First-principles data

| crystal | symmetry | functional | result | observed |
|---|---|---|---|---|
| C6H14CuN2O5 | C2/c | r2SCAN+rVV10 | effective electron mass in the a direction 12 m_e; electron effective mass along the b axis 20 m_e | - |
| SnUS4 | C2/m | r2SCAN+rVV10 | electron effective mass along the b axis 1.6 m_e; electron effective mass me* at 24° from the (001) normal 8.2 m_e | - |
| Ba2P2Se6 | R-3 | r2SCAN+rVV10 | in-plane (ab) electron effective mass 0.34 m_e; electron m* (∥ c) 0.47 m_e | - |
| CaAg2HfF8 | Pmmm | DFT (r2SCAN) | electron effective mass along the b axis 0.53 m_e; electron m* (∥ c) 0.63 m_e; effective electron mass in the a direction 0.66 m_e | - |
| Bi4FrF13 | I-4 | DFT (r2SCAN) | in-plane (ab) electron effective mass 4.1 m_e; electron m* (∥ c) 0.99 m_e | - |
| C10H13NO5 | P-1 | r2SCAN+rVV10 | effective electron mass at 14° to the [1−10] direction 4.3 m_e; conduction-band effective mass along the [110] axis 7.9 m_e | - |
| C14H16O3S | P-1 | r2SCAN+rVV10 | effective electron mass in the a direction 2.5 m_e | - |
| OsBr2Cl6 | P21/c | r2SCAN+rVV10 | electron m* (∥ c) 3.2 m_e; electron effective mass along the b axis 5.1 m_e | - |
| Sn4GeS6 | Cc | r2SCAN+rVV10 | effective electron mass in the a direction 0.52 m_e; electron effective mass along the b axis 1.2 m_e; me* (⊥ ab) 1.6 m_e | - |
| Rb2(HTe)(SeH) | Pm | r2SCAN+rVV10 | electron mass 23° off the a-axis 0.42 m_e; electron effective mass along the b axis 0.51 m_e; conduction-band effective mass along the [101] axis 0.62 m_e | - |
| In2O3 | Pnma | DFT (r2SCAN) | effective electron mass in the a direction 0.14 m_e; electron effective mass along the b axis 0.16 m_e; electron m* (∥ c) 0.16 m_e | In2O3 (Ia-3): electron mass 0.3 m_e (crystalline) |
| Fe2KRbCl8 | C2/m | r2SCAN+U+rVV10 | effective electron mass along a* 34 m_e; electron m* (∥ c) 49 m_e | - |
| VRb2F4 | I4/mmm | r2SCAN+U | in-plane (ab) electron effective mass 0.52 m_e; electron m* (∥ c) 0.55 m_e | - |
| GaMg2SbN4 | Pmn21 | DFT (r2SCAN) | effective electron mass in the a direction 0.18 m_e; electron m* (∥ c) 0.21 m_e; electron effective mass along the b axis 0.23 m_e | - |
| MgSrGe2O6 | C2/c | DFT (r2SCAN) | me* (4° from [001]) 0.35 m_e; electron effective mass along the b axis 0.47 m_e; electron mass in a direction 4° away from the perpendicular to the b–c plane 0.48 m_e | - |
| CaSe4Br6 | P-1 | r2SCAN+rVV10 | conduction-band effective mass 20° off the ac-plane normal 0.63 m_e; electron mass 18° off the a-axis 1.6 m_e; me* (⊥ ab) 12 m_e | - |
| TiBaF6 | R-3m | DFT (r2SCAN) | in-plane (ab) electron effective mass 10 m_e; electron m* (∥ c) 12 m_e | - |
| CeOCl | P4/nmm | r2SCAN+U | in-plane (ab) electron effective mass 1.4 m_e; electron m* (∥ c) 2.9 m_e | - |
| WInMg2O6 | P1 | r2SCAN+U | electron mass in a direction 4° away from the perpendicular to the b–c plane 0.95 m_e; electron m* (∥ c) 1.3 m_e; conduction-band effective mass 24° off the ac-plane normal 1.8 m_e | - |
| Li6Rb5B11O22 | C2 | DFT (r2SCAN) | electron effective mass along the b axis 0.60 m_e; electron mass 5° off the a-axis 0.61 m_e; electron effective mass me* at 5° from the (001) normal 0.77 m_e | - |
| Sm2O3 | P-3m1 | DFT (r2SCAN) | in-plane (ab) electron effective mass 0.74 m_e; electron m* (∥ c) 0.99 m_e | - |
| TiMnTlCl6 | Cc | r2SCAN+U+rVV10 | electron effective mass along the b axis 7.8 m_e; effective electron mass in the a direction 12 m_e; electron m* (∥ c) 16 m_e | - |
| TiNaKS3 | Cmcm | r2SCAN+rVV10 | electron m* (∥ c) 0.45 m_e; effective electron mass in the a direction 1.0 m_e; electron effective mass along the b axis 11 m_e | - |
| C9H17B9FeO2 | P-1 | r2SCAN+rVV10 | conduction-band effective mass 13° off the ac-plane normal 7.0 m_e; electron mass 6° off the a-axis 16 m_e; electron effective mass me* at 12° from the (001) normal 43 m_e | - |